{"formula": "a-InGaZnO₄ obtained at a quenching rate of 3 K ps⁻¹", "case": "Zn atom (bonded to 3 O; to 4 O without the defect; 2.18 Å from the defect) at an O vacancy (charge 0; the missing O was bonded to 1 In, 1 Ga and 2 Zn; nearest metals In at 1.5 Å, Ga at 1.8 Å, Zn at 2.2 Å, Zn at 2.7 Å and Ga at 3.5 Å)", "xc": "LAK on r²SCAN geometries", "remark": "such values missed their lab check; a learned potential made the glass; includes a lasting rearrangement of the glass", "C_Q(⁶⁷Zn) [MHz]": -35.3}